Computed values

Within PBEsol, a neutral lanthanum monovacancy (VLa) (next to 3 As and 3 Te) in La4AsTe3 (R-3m, no. 166) (supercell size: 32 atoms, reference: pure elements) is found to have a formation energy E_f of 3.38 eV.

Within r2SCAN+SOC, a neutral scandium monovacancy (VSc) in LaScGa6 (P4/mmm, no. 123) (supercell size: 32 atoms, reference: pure elements) is found to have a formation energy E_f of 2.59 eV.

Within PET-OMat-S (machine-learned potential), a neutral Pt vacancy (7-fold site) in La3Rh2Pt7 (C2/m) (36-atom cell, from the pure elements) is found to have a formation energy E_f of 2.12 eV.

The neutral hydrogen interstitial (H_i) in CaLa2Se4 (P2/m, no. 10) (supercell size: 28 atoms, reference: pure elements) was studied in PBEsol+D3(BJ) (remark: doubtful: it includes the strain energy of another functional's geometry), where its formation energy E_f equals 0.85 eV.

The neutral krypton interstitial (Kr_i) in Ag2CuPTe4 (I-4, no. 82) (supercell size: 32 atoms, reference: pure elements) was studied in r²SCAN, where its formation energy E_f equals 2.10 eV.

A neutral As vacancy in SrScAs (P4/nmm) (48-atom cell, from the pure elements) was studied in TM (remark: doubtful: it includes the strain energy of another functional's geometry), where its formation energy E_f equals 3.95 eV.

Within HSE06, neutral lead on the germanium site (PbGe) (site 2 of 3) in γ-PbGe4O9 (supercell size: 28 atoms, reference: pure elements) (remark: doubtful: it includes the strain energy of another functional's geometry) is found to have a formation energy E_f of 3.82 eV.

Neutral antimony on the indium site (SbIn) in InGa3P3Sb (Pmm2, no. 25) (supercell size: 32 atoms, reference: pure elements) was studied in TM (remark: doubtful: it includes the strain energy of another functional's geometry), where its formation energy E_f equals 1.21 eV.